formula & theory & remark & high-frequency relative permittivity ε$_∞$ of the film normal to the interface \\
\hline
Ca(OH)$_2$ (0001) (P-3m1) on top of Co (0001) (P6$_3$/mmc) & r2SCAN+rVV10 & this method missed its lab check & 2.49 \\
LaOF (001) (P4/nmm) on top of Mo$_2$N (001) (I4$_1$/amd) & r2SCAN+rVV10 & this method missed its lab check & 3.15 \\
GeO$_2$ (10-10) (P3$_1$21) on top of single-layer WSe$_2$ & r2SCAN+rVV10 & this method missed its lab check & 2.99 \\
Fm-3m SrF2(110) on Pm-3m FeCo(110) & r2SCAN+rVV10 & this method missed its lab check & 2.18 \\
Pmc21 AlGaN2(010) on P63/mmc Ti(10-11), which rearranged & r2SCAN+rVV10 & this method missed its lab check & 4.75 \\
MgAl$_2$O$_4$ (110) (Fd-3m) on top of FeCo (110) (Pm-3m) & r2SCAN+rVV10 & this method missed its lab check & 2.94 \\
CaZrO$_3$ (010) (Pnma) on top of Cu (100) (Fm-3m) & r2SCAN+rVV10 & this method missed its lab check & 4.23 \\
CaF$_2$ (110) (Fm-3m) on top of Al (110) (Fm-3m) & r2SCAN+rVV10 & this method missed its lab check & 2.21 \\
YF$_3$ (010) (Pnma) on top of TiC (100) (Fm-3m) & r2SCAN+rVV10 & this method missed its lab check & 2.59 \\
Mg(OH)$_2$ (0001) (P-3m1) on top of single-layer MoTe$_2$ & r2SCAN+rVV10 & this method missed its lab check & 2.55 \\
BaF$_2$ (111) (Fm-3m) on top of WSi$_2$ (110) (I4/mmm) & r2SCAN+rVV10 & this method missed its lab check & 2.30 \\
AlGaN$_2$ (100) (Pmc2$_1$) on top of Cu (110) (Fm-3m) & r2SCAN+rVV10 & this method missed its lab check & 4.77 \\